DFT results

PET-OMAD-S (machine-learned potential) run on rhombohedral Al₈P₆SbAs (R3m, rhombohedral) (remark: doubtful: the cell and its end members may not have kept one structure) finished: enthalpy of mixing ΔH_mix from the R3m end members Al₄P₃As and Al₄P₃Sb = 0.717 meV/atom
GFN1-xTB (tight binding) run on monoclinic Al₁₂P₉SbAs₂ (Cm, monoclinic) finished: enthalpy of mixing ΔH_mix from the R3m end members Al₄P₃As and Al₄P₃Sb = -3.268 meV/atom